Calculated properties

LC-ωPBE-D3(BJ)/SMD//B3LYP-D4 predicts that the aqueous reaction in which water splits the Si-N bond of SiH3-NHSiH3 (a molecular model of polysilazane or H-rich nitride) (associative reaction in pure water with 3 more waters included explicitly, alternative to the lowest route found) (remark: this method missed its lab check; ωB97M-V's Si-N barriers are far below those from measured etch rates) has a ΔG‡ at 25 °C (maximum rise in G from the reactants or any prior minimum) of 101.3 kJ/mol.